Pb5SSe2Te2 (space group R3m), +2.4% biaxial strain in the (0001) plane; optB88-vdW; hole mass (harmonic mean over directions): 0.149 m_e; energy relative to the unstrained cell: 7.396 meV/atom; mean in-plane stress, positive in tension: 1.524 GPa
Cd2HgTe3 (space group No. 21), (001) biaxial strain, ε = +1%; PBE; longest distance from Te to its first shell of neighbours: 2.888 Å; strain normal to the (001) plane: -1.303 %